hexagonal Y(OH)3 [P63/m]; r2SCAN meta-GGA; heat of formation: -2.10 eV/atom [expt.: formation enthalpy -1431 kJ/mol, or -2.119 eV/atom (hexagonal)]
Na$_5$CoO$_4$F$_2$ [#15]; r2SCAN meta-GGA; net magnetic moment μ: 0.00 Bohr magnetons per atom
barium strontium silver phosphide (BaSr$_2$Ag$_3$P$_3$) [#189]; r2SCAN meta-GGA; heat of formation: -0.84 eV/atom
TlSbO$_3$ [#148]; r2SCAN meta-GGA; heat of formation: -1.40 eV/atom
TlPoF$_5$ [#1]; r2SCAN meta-GGA; computed bandgap energy: 4.49 eV
magnesium iron arsenide (MgFe$_2$As$_2$) [#13]; r2SCAN meta-GGA; heat of formation: -0.24 eV/atom
cesium calcium copper fluoride (CsCaCu$_3$F$_{12}$) [#166]; r2SCAN meta-GGA; net magnetic moment μ: 0.00 Bohr magnetons per atom
barium lutetium scandium oxide (BaLuScO$_4$) [#63]; r2SCAN meta-GGA; volume per atom: 14.2 Å³/atom